Simulation summary

TaVSi (P4/nmm) | PBEsol | near-Fermi-level density of states (DOS, window half-width ≈ 0.2 eV) 0.544 states/eV per atom | elastic stiffness coefficient c11 249.7 GPa | elastic stiffness coefficient c12 261.8 GPa | elastic stiffness coefficient c13 126.1 GPa | elastic stiffness coefficient c33 424.7 GPa | elastic stiffness coefficient c44 124.8 GPa